DFT results

GeSb2Se4, neutral vacancy on the antimony sublattice (VSb) (site 1 of 2) in a sheet, 28-atom cell, from the pure elements
functional: DFT-LDA
remark: doubtful: it includes the strain energy of another functional's geometry
formation energy: 0.89 eV

ordered Mg0.5Zn0.5Se, thin film exposing the (11-20) face, about 8 Å thick
functional: GGA-PBE
calculated band gap: 2.47 eV

rock-salt ScSe (Fm-3m), (001) facet, 13.5 Å film
functional: GGA-PBE
work function: 3.11 eV

MgPbF4 (P4/mmm)
functional: GGA-PBEsol
hole mass (harmonic mean over directions): 1.887 m_e

rock-salt HfC (Fm-3m), Ti substituting for Hf, 1 in 16
functional: r²SCAN
remark: doubtful
substitution energy: 0.63 eV

cubic AlN (F-43m), (110) facet, 4.7 Å film
functional: GGA-PBE
surface energy: 2.30 J/m²

ordered Mg0.5Hg0.5Se0.5Te0.5 (P3m1), (11-20) facet, 4.4 Å film
functional: GGA-PBEsol
ionization energy: 5.82 eV

RhCo (P-6m2)
functional: GGA-PBEsol
spin polarisation near the Fermi level: -6.36 %
largest spin moment on one atom: 1.824 μB

InLiO (P4/mmm)
functional: WC
density of states within about 0.2 eV of the Fermi level: 0.143 states/eV per atom

ordered HfGe0.5Si1.5 (C2)
functional: PET-OMat-S (machine-learned potential)
volume: 16.7 Å³ per atom

Zr3Ru3VSi2 (P-62m), (10-10) facet, 11.5 Å film
functional: GGA-PBE
mean distance to the nearest neighbour: 2.590 Å
distance between the film's outermost nuclei: 10.39 Å
shortest distance between two atoms: 2.481 Å

AlB2N3 (Cmc21)
functional: GGA-PBEsol
density: 3.492 g/cm³
mean distance to the nearest neighbour: 1.629 Å
lattice constant a: 8.276 Å
lattice constant b: 4.752 Å
lattice constant c: 4.383 Å
mean distance from Al to its 4 nearest neighbours: 1.881 Å